Q: What does r²SCAN on r²SCAN+rVV10 geometries give for a surface Mo atom (bonded to O and 10 Mo, and to Cl of the adsorbate; 1.1 Å below the adsorbate-free surface's top heavy atom; one of 2 alike) beside intact adsorbed TaCl5 on 0.5 ML O(3-fold hollow)/Mo(110)-(2×1) (adsorbed at a surface density of 0.89 × 10¹⁴ per cm²) (remark: at best metastable, as a reacted form is lower)?
A: The ground-state q_Bader(Mo) is 0.50 e and the atoms-in-molecules (AIM) charge on Mo with the core vacancy present and its charge counted is 0.06 e.

Task: estimate the r²SCAN+rVV10 result for one Mo atom on free-standing monolayer 1H-MoS2 with three empty S columns about one ring (where it lands).
Answer: Bader charge on the Mo atom 0.29 e, μ_Mo (Hirshfeld) 0.00 μ_B, total magnetic moment 0 μ_B, shortest Mo-Mo distance 2.44 Å and d_min(Mo–S) 2.58 Å